First-principles data

## wulfenite (MoPbO4)
G₀W₀@r²SCAN (with r²SCAN's spin-orbit coupling added) results
computed lowest direct energy gap at the G0W0 level including spin–orbit interaction: 4.37 eV
computed G₀W₀+SOC gap difference Eg(direct) − Eg(fundamental): 0.12 eV

## TiLiKF6 (P312, trigonal)
r2SCAN meta-GGA results
shear elastic modulus: 15 GPa
modulus of elasticity in tension: 38 GPa

## Heusler FeCo2Ge (Fm-3m, cubic)
r2SCAN meta-GGA results
average volume per atom: 12 Å³ per atom

## ZrBa4N4 (P-1, triclinic)
r2SCAN meta-GGA results
κ_lat along the a axis at 300 K from the phonon Boltzmann equation in r2SCAN: 1.11 W/(m·K)
BTE-calculated b-direction phonon thermal conductivity κph at 300 K in r2SCAN: 0.95 W/(m·K)
lattice thermal conductivity along the c axis at 300 K (BTE, r2SCAN): 1.05 W/(m·K)
thermal-conductivity-weighted median phonon mean free path at 300 K from r2SCAN BTE calculations: 6.9 nm
isotopically pure average lattice thermal conductivity at 300 K (r2SCAN, BTE): 1.05 W/(m·K)
proportion of heat-carrying phonon scattering due to four-phonon interactions in an r2SCAN BTE calculation at 300 K: 20.5 %

## SbTe2Se6 (P-31m, trigonal)
r²SCAN+rVV10 results
shear elastic modulus: 15 GPa
modulus of elasticity in tension: 39 GPa

## AlMoSi (P3212, trigonal)
r2SCAN meta-GGA results
electrical resistivity due to phonon scattering at 300 K in the direction of highest conductivity (r²SCAN plus any spin-orbit coupling correction): 28.45 μΩ-cm

## Ba2GaGeN (P21/m)
Meep, on r²SCAN results
wire-grid extinction ratio (ER) at λ = 248 nm: 24.0 dB
wire grid polarizer transmission (248 nm): 44 %

## Ga3RhYGe (I4mm, tetragonal)
r2SCAN meta-GGA results
r2SCAN resistivity of a square wire of width 8 nm at 300 K, including any spin-orbit correction: 37.7 μΩ-cm
Drude relaxation time at 300 K (r2SCAN, with any spin-orbit correction): 9.1 fs
electrical resistivity due to phonon scattering at 77 K in the Ziman approximation, using r2SCAN with any correction for spin-orbit interaction: 6.28 μΩ-cm
unscreened free-carrier plasma energy (r2SCAN meta-GGA, any SOC correction included): 4.03 eV
phonon-limited (1/ρ)(dρ/dT) at T = 300 K: 0.351 % per K
resistivity anisotropy ρ_max/ρ_min (r2SCAN, with any spin-orbit correction): 3.08

## Fe4O3F5 (Cmcm, orthorhombic)
r²SCAN+U results
formation enthalpy: -2.2 eV/atom

## Hf3SnC (Cmcm)
r2SCAN meta-GGA results
attenuation length at a wavelength of 30.4 nm from time-dependent DFT: 7.0 nm
attenuation length at a wavelength of 58.4 nm from time-dependent DFT: 25.0 nm
TDDFT reflectance at 30.4 nm: 2.95 %
TDDFT reflectance at 58.4 nm: 4.4 %

## Mg2CaN2 (P-3m1, trigonal)
ensemble Monte Carlo (on r²SCAN's valleys corrected by HSE06) results
percentage fall in electron velocity from its maximum on doubling the field: 12 %
maximum of the electron velocity–field curve: 1.70 10⁷ cm/s
field required for 90% of maximum electron velocity: 120 kV/cm
μe along the field (Monte Carlo): 320 cm²/(V s)
electron ⟨E⟩ at 300 kV/cm: 0.349 eV
transient electron drift velocity averaged over the initial 50 nm at 300 kV/cm: 2.00 10⁷ cm/s

## K2Zn3O4 (C2/c)
r2SCAN meta-GGA results
magnetic moment per atom: 0.0 μB/atom